Calculated properties

BaCd3O8Sn2 [Pm, no. 6] by GGA-PBEsol -> volume per atom 13.6 A^3/atom
HfMgO6Sc2 [R-3, no. 148] by LAK (remark: doubtful: it includes the strain energy of another functional's geometry) -> formation energy per atom -3.62 eV atom⁻¹
RbAgZnS2 [C2/c], on the lattice of RbNaZnS2 by GGA-PBEsol (remark: doubtful) -> average high-frequency dielectric constant 6.054, polarization-averaged long-wavelength refractive index 2.460
Ga2MnOS3 [P1, no. 1] by PBEsol+DMFT -> largest screened d-shell local moment in the paramagnetic phase 4.814 μB, maximum equal-time d-shell moment 4.834 μB
Ge4SiSn7 [P3m1, no. 156], +2.4% biaxial strain in the (0001) plane, other dimensions held by v2-sregTM -> calculated bandgap 0.00 eV
CdMgS3Sn [P3m1, no. 156] by r²SCAN -> conduction-band effective mass 0.29 mₑ
Ni3RuSi8 [Pm-3m, no. 221] by MACE-MPA-0 (machine-learned potential) -> G_H 39.35 GPa, VRH-averaged elastic modulus E 109.3 GPa, elastic stiffness c11 199.8 GPa, elastic stiffness c12 146.1 GPa, elastic stiffness c44 50.80 GPa, Poisson's ratio from the Hill-averaged bulk and shear moduli 0.389
BaLa [P-6m2, no. 187] by DFT-LDA (remark: without LO-TO splitting) -> highest phonon wavenumber at q = 0 (without LO–TO splitting) 80 1/cm
AgAlO2 [Pna21] by r²SCAN -> min. optical phonon freq. at Γ (imag. as negative) 48.98 1/cm, average high-frequency dielectric constant 3.854, polarization-averaged long-wavelength refractive index 1.963
Mg4GeSe5 [I4/m], +1% biaxial strain in the (001) plane by GGA-PBEsol -> min. optical phonon freq. at Γ (imag. as negative) 75.86 1/cm, average high-frequency dielectric constant 11.14, polarization-averaged long-wavelength refractive index 3.337
Au3AgCu2 [P4/mmm], on the lattice of Pd3AgCu2 by GGA-PBEsol -> electronic density of states near the Fermi level (within about 0.2 eV) 0.258 states/eV per atom, orientationally averaged unscreened plasma frequency 8.808 eV, ω_p (basal plane) 9.177 eV, product of resistivity and electron mean free path, averaged over directions 7.903 10⁻¹⁶ Ω m², resistivity–mean free path product in the basal plane 7.216 10⁻¹⁶ Ω m², c-axis resistivity–mean free path product 9.761 10⁻¹⁶ Ω m²
La2AgNiSb2 [P-6m2] by GGA-PBEsol -> elastic stiffness c33 81.18 GPa, elastic stiffness c44 39.35 GPa, orientationally averaged unscreened plasma frequency 2.410 eV, ω_p (basal plane) 2.650 eV, c-axis unscreened plasma energy 1.838 eV, product of resistivity and electron mean free path, averaged over directions 20.20 10⁻¹⁶ Ω m²
platinum disulphide [R-3m, no. 166], -1.2% biaxial strain in the (0001) plane by TM -> calculated E_g^dir 1.039 eV
CoCuAl [I4mm], -1.2% uniaxial strain along [110] by BEEF-vdW -> volume per atom 12.1 A^3/atom
Cd4Mg3S5Se2 [R3m, no. 160] by GGA-PBEsol -> polarization-averaged long-wavelength refractive index 2.339
Cd3HgSe2Te2 [Cmm2, no. 35] by r²SCAN -> volume per atom 32.1 A^3/atom